Computed values

- monoclinic ZrO2 (space group P21/c), Sb on Zr's site, charge +1: r²SCAN + T-matrix (remark: not checked against measurements; the defect's scattering is probably a little low; a weak resonance can come from the cell's size; the host's anharmonic force constants fit less well than usual) phonon-scattering resonance frequency f_res 2.1 THz
- 4H-SiC (space group P63mc), Fe on Si's site, 4H polytype, hexagonal (h) Si site, charge -1, 5 unpaired electrons: DFT (PBEsol) Fe–C distance to the 4 nearest C neighbors 1.98 Å, stretching force constant between iron and each of its 4 nearest carbon atoms 8.5 eV/Å²
- appearance of O⁺ from gaseous CrO₂ under electron impact (co-products: CrO + 2 e⁻): B2GP-PLYP-D3(BJ)//ωB97X-D3(BJ) (remark: not checked against measurements; spin-contaminated) thermodynamic threshold energy at 0 K 19.70 eV
- bare Cu(111) surface versus an amorphous Si₃N₄ surface with 4.3 NH₂ per nm² and 4.3 NH per nm², initial uptake of tetrakis(tert-butoxo)hafnium after the inhibitor butanethiol (100 Pa; a full layer wherever it stays), at 10 Pa precursor: transition-state theory on optB88-vdW//r²SCAN+rVV10 (no better than guessing on published processes) (remark: r2SCAN+rVV10 missed its lab check on sticking probabilities; first steps on ideal surfaces, not a film's selectivity; one patch of a glass that a learned potential made; the limits are for a further step that takes 1 s or no time; the slab has a lower form; this approach missed its lab check on selectivity; uptake on Cu(111) is rough) lower bound on log10(r_uptake on Cu(111) / r_uptake on Si₃N₄) at 150 °C -45.3, lower bound on log10(r_uptake on Cu(111) / r_uptake on Si₃N₄) at 250 °C -38.2, log10(uptake rate on Cu(111) / uptake rate on Si₃N₄) at 150 °C, upper limit -23.1, log10(uptake rate on Cu(111) / uptake rate on Si₃N₄) at 250 °C, upper limit -19.9
- amorphous Ga-Zn-O with Ga:Zn = 1:2, O atom (neighbours Ga at 1.83 Å (which has 3 O), Zn at 1.95 Å (4 O), Zn at 2.01 Å (4 O); 3.25 Å from the defect) at an O vacancy (charge +1; the missing O was bonded to 1 Ga and 3 Zn; nearest metals Ga at 1.7 Å, Zn at 1.8 Å, Zn at 2.6 Å, Zn at 2.6 Å and Zn at 3.5 Å): HSE06 on r²SCAN geometries (remark: a learned potential made the glass; this form is never the stable one in HSE06) s-orbital spin population in the atom's PAW sphere 0.005 electrons, p-projected spin density integrated over the atomic PAW sphere 0.059 electrons
- oxygen vacancy in an O-rich W(110)/a-HfO₂/W(110) stack (6.2 additional O per nm²), distance to the outermost electrode plane 8.0 Å, interface 2, in am-HfO₂, coordination 3 Hf, sheet density 8.8×10¹³ cm⁻²: DFT (r2SCAN) (remark: one site in one model; not checked against measurements) defect formation energy for electrons exchanged with the electrode Fermi level, with respect to O₂ molecules 7.10 eV, energy to transfer this site's O into an inner interstitial site of the electrode (negative if energetically favourable) 7.18 eV, reaction energy for moving this site's oxygen atom to the nearer interface (negative = exothermic) 2.77 eV
- In₃Pt₂ (space group P3̄m1, no. 164), DFT-r2SCAN optimised crystal structure: r²SCAN + SOC + Boltzmann transport with a constant mean free path (remark: the same calculation in r2SCAN missed its lab check) ordinary Hall coefficient R0 at 295 K in a weak field parallel to a (negative for electron-like carriers) 5.17 ×10⁻¹⁰ m³/C, 295 K low-field ordinary Hall coefficient (B along c, electrons negative, holes positive) 5.51 ×10⁻¹⁰ m³/C, low-field ordinary Hall constant at 295 K, averaged over field directions (positive if hole-like) 5.29 ×10⁻¹⁰ m³/C
- CuCl(110) surface, ligand transfer Cl* + Hacac → acac* + HCl, which hands acac to a top Cu atom (originally bonded to 3 Cl), lateral cell area of 1.60 nm²: transition-state theory on rev-vdW-DF2//r²SCAN+rVV10 (remark: r2SCAN+rVV10 missed its lab check on barriers; a lower path may exist; the products lie above the transition state; the whole slab distorted, so it may not be the real surface) log10 of the unimolecular rate constant in s⁻¹ at 150 °C, adsorbed state to transition state -1.5, log10 of the unimolecular rate constant in s⁻¹ at 250 °C, adsorbed state to transition state 1.6, log10 of the unimolecular rate constant in s⁻¹ at 350 °C, adsorbed state to transition state 3.6
- cobalt–indium neutral-atom pair in isolation, lowest state found, referenced to the free atoms: scalar-relativistic LDA (remark: not checked against measurements) interaction potential at an internuclear distance of 2.2 Å -2.430 eV
- phosphorus–selenium neutral-atom pair in isolation, most stable electronic state found within the spin-unrestricted approach: scalar-relativistic Hartree-Fock (remark: unlike r2SCAN's) 2M_S at R = 0.3 Å 5
- AlEt3 adsorbed on bare Si0.5Ge0.5(100), with buckled dimers (p(2×2)), coverage 0.82 per nm², reacted: split into AlC4H10 (on Ge) and C2H5 (on Si), 1 Al-C bond opened: RPBE-D3//r²SCAN+rVV10 (remark: the same calculation in r2SCAN+rVV10 missed its lab check; one random arrangement of the alloy; counts from the monomer, though the vapour can be largely dimers; other products may be lower) reaction energy for chemisorption from the gas, with reaction at the surface (negative = exothermic) -2.22 eV
- α-quartz silicon dioxide (space group P3₂21, no. 154), pair made of B on the Si site and P on the Si site, charge +1, spin 1/2, about C1 symmetry, nucleus: P with 4 O at 1.51 to 1.54 Å, part of the defect, 3.87 Å from the atom with the most spin: r²SCAN on HSE06 geometries (remark: the isotropic part lacks core polarization) A_iso(³¹P) -3.42 MHz, anisotropic part of the ³¹P hyperfine tensor, (A∥ − a_iso)/2 0.34 MHz
- amorphous In-Ga-O with In:Ga = 1:2, O atom (bonded to 2 In and 1 Ga; 3.87 Å from the defect) at an O vacancy (charge +2; the missing O was bonded to 1 In and 2 Ga; nearest metals In at 1.9 Å, Ga at 2.0 Å, Ga at 2.1 Å, In at 3.3 Å and In at 3.4 Å): LAK on r²SCAN geometries (remark: such values missed their lab check; a learned potential made the glass; includes a lasting rearrangement of the glass) ¹⁷O quadrupolar coupling constant C_Q 4.69 MHz
- coincidence interface of Cu(111) with Ta-terminated WC-type TaN(0001), near-coincidence 4:3 cell, rotated through 30°, TaN layer under -0.6% and -0.6% in-plane strain: r²SCAN+rVV10 (remark: not checked against measurements; an idealized interface) work of separation for cleavage within the Cu, with its interfacial layer left attached 3.70 J m⁻²
- amorphous In-Ga-Zn-O (In:Ga:Zn = 2:2:1), O atom (bonded to 2 In and 1 Ga; 3.06 Å from the defect) at interstitial H (charge -1; as a hydroxyl; nearest metals Ga at 2.5 Å, In at 2.7 Å, Ga at 3.2 Å, In at 3.2 Å and Ga at 3.5 Å): DFT (r2SCAN) (remark: not checked against measurements; a learned potential made the glass; it may ionize in a larger cell; metals trap two of the electrons, and in HSE06 such forms are almost never as stable as charge +1; includes a lasting rearrangement of the glass; without the cell's charged background, about 0.2 eV higher per unit of positive charge; with the core hole its sign may differ) O 1s binding energy shift in the initial-state approximation, relative to the O mean in the pristine film -0.56 eV, O 1s BE shift (initial state only, same atom, defective minus pristine) -0.45 eV
- NHN(a) → N₂(a) + H(a) on the Cu(111) facet: rev-vdW-DF2 (remark: this method missed its lab check; the saddle is mainly another motion than the bond's breaking) activation barrier relative to the adsorbed reactant 0.45 eV
- HF-adsorbed bixbyite Y₂O₃(111) (6.2 HF/nm², initially bare), removal of one surface atom as YF3(g), lateral cell area of 1.94 nm²: rev-vdW-DF2//r²SCAN+rVV10 (remark: not checked against measurements; a rebuilt layer, which a real surface needn't reach; an upper bound) E_removal (easiest site found, any ligands from the surface) 6.16 eV
- niobium metal (Nb) (space group Im3̄m, no. 229), Mo impurity: DFT (r2SCAN) (remark: this method missed its lab check on differences between solutes) equilibrium activation enthalpy of vacancy-assisted diffusion, with its most stable site as the zero of energy 3.95 eV
- bare (100) face of TiN, reaction Ru(dmbd)(CO)3 → Ru(CO)3* + dmbd* (Ru(dmbd)(CO)3 = tricarbonyl(2,3-dimethylbutadiene)ruthenium) at a full inhibitor layer of acetylacetone (enol) (bound by Hacac → C5H7O2* + ½ H2; 3.4 per nm²), less one molecule per cell,, lateral cell area: 1.78 nm²: rev-vdW-DF2//r²SCAN+rVV10 (remark: not checked against measurements; from a constrained structure, not a true saddle; its electronic state is in doubt) ETS − EIS, with the adsorbed state as initial state (IS) 3.00 eV
- unsupported (100) nanosheet comprising 6 cationic layers of orthorhombic Pca21-HfO₂, polar axis c, 1×2 cell, bare, doped with 1 Si for Hf per 51 Å² cell, dopants in the middle layers: one-shot HSE06 on r²SCAN+rVV10 orbitals and geometries (remark: not checked against measurements; includes the doped film's leaving its phase) silicon doping energy ΔE for film + SiO2 (α-cristobalite) → doped film + HfO₂ (monoclinic) 0.469 eV per Si
- RhTaTe₄ (space group Pmn2₁, no. 31), r2SCAN-relaxed structure, a < b < c: r²SCAN + SOC (remark: without dispersion, so weakly bound layers or chains may lie too far apart; its Fermi surface is small, so slight doping could change this greatly) ballistic conductance per unit area across the (111) plane 0.0411 ×10¹⁵ S/m²
- Ir(111), with a quarter layer of O in fcc hollows (2×2), after adsorbing 7.9 Cl per nm², lateral cell area of 1.02 nm²: r²SCAN+rVV10 (remark: this method missed its lab check on level shifts) work function Φ 6.11 eV, change in work function from the unmodified surface 0.35 eV
- CN on the (321) surface of molybdenum: r²SCAN+rVV10//rev-vdW-DF2 (remark: the same calculation in rev-vdW-DF2 missed its lab check) ΔE_form with CH₄, NH₃ and H₂ gases as the energy reference 0.47 eV
- In on Sn's site beside a vacancy of S in free-standing monolayer 1T-SnS2: hybrid DFT (HSE06) favored charge state with the Fermi energy at the gap centre 1 e, highest accessible stable charge state q 1 e, minimum stable charge state -1 e
- titanium disilicide (TiSi₂) (space group Fddd, no. 70), decohesion between adjacent (110) planes, C54 cell with b < a < c, bulk interplanar distance d = 0.72 Å at the cut, Si top layer on both cleavage surfaces: PBEsol on rescaled r²SCAN geometries (remark: not checked against measurements; may be of another magnetic state) relaxed W_sep (1×1 cell, total for the two surfaces) 4.34 J m⁻², unrelaxed cleavage energy (total for both faces) 5.24 J m⁻², maximum traction under rigid separation (estimated at the r2SCAN peak-traction opening) 32.5 GPa
- zinc-blende InAs (space group F-43m), Li on In's site, charge -2, no free-carrier scattering, 1e20 defects/cm³: r²SCAN + T-matrix and Boltzmann transport (remark: this method missed its lab check on dopants that give free carriers; the defect's scattering is probably a little low; the change in the bonds probably reaches beyond the atoms calculated; the host's gap nearly or wholly closes in this functional) average phonon-defect relaxation rate 1/τ at 0.5 THz, force-constant change only 0.18 ns⁻¹, average phonon-defect relaxation rate 1/τ at 1 THz, force-constant change only 7.9 ns⁻¹, average phonon-defect relaxation rate 1/τ at 1.5 THz, force-constant change only 50 ns⁻¹, average phonon-defect relaxation rate 1/τ at 2 THz, force-constant change only 42 ns⁻¹
- dissociative electron attachment to gas-phase PH₂(OH) forming OH⁻ and PH₂: CCSD(T)//ωB97X-D3(BJ) (remark: not checked against measurements) thermodynamic threshold energy at 0 K 1.97 eV
- monoclinic HfO₂(1̄11) hydroxylated to 2.3 bridged and 2.3 terminal OH groups/nm², O atom (bonded to H and C; donating an H bond to O) of intact adsorbed acetic acid, coverage = 0.76/nm2: PBEsol ΔSCF on r²SCAN+rVV10 geometries (remark: not checked against measurements; at best metastable, as a reacted form is lower) O 1s binding energy shift relative to O bonded to H and C in gas-phase AcOH -1.92 eV
- diffusion of the Al self-interstitial along the coincidence interface of CoAl(110) with Si-terminated 3C-SiC(111), matched at 8:11 surface cells, rotated by 12.4°, SiC strained by 3.1% and -3.3%: DFT (PBEsol) (remark: the same calculation in r2SCAN missed its lab check; an idealized interface; metastable, as the host can rebuild around the defect; not relaxed in its magnetic state; may depend on the cell's width; the defect's lowest form includes an antisite, and might come apart; a path might leave an antisite behind; the interface was relaxed in a higher electronic state) lowest activation energy for migration along the boundary minus that in the bulk 0.91 eV, migration barrier in the easiest direction minus the bulk's, plus the segregation energy -4.08 eV
- InGaZnO₄ (amorphous, low density, 4.75 g/cm³), H atom (neighbours In at 1.71 Å (which has 3 O); nearest O at 2.70 and 3.15 Å) at interstitial H (charge -1; as H on metal; nearest metals In at 1.7 Å, Zn at 2.8 Å, Ga at 3.6 Å and Ga at 3.8 Å): HSE06 on r²SCAN geometries (remark: such values missed their lab check, which had only other elements; a learned potential made the glass; usually not the lowest form at this charge) NQCC C_Q for ²H 0.066 MHz, ηQ 0.02
- Ru2Al3 (space group I4/mmm), F trapped at a vacancy of Al, the lowest of the inequivalent Al sites: r²SCAN+rVV10 on rescaled r²SCAN geometries (remark: not checked against measurements) log10 of the vacancy-to-host-atom ratio at which half of the fluorine is trapped at 100 °C -24.8, log10 of the vacancy-to-host-atom ratio at which half of the fluorine is trapped at 400 °C -14.0, log10 of the vacancy-to-host-atom ratio at which half of the fluorine is trapped at 800 °C -9.0
- polar orthorhombic (Pca21) ZrO2 with Y on 6.25% of the cation sites and F on 3.12% of the anion sites, stress-free, one quasi-random Zr30Y2O62F2 cell: hybrid DFT (HSE06) (remark: not checked against measurements) lattice parameter a 5.286 Å, b-axis lattice constant 5.074 Å, unit-cell parameter c 5.109 Å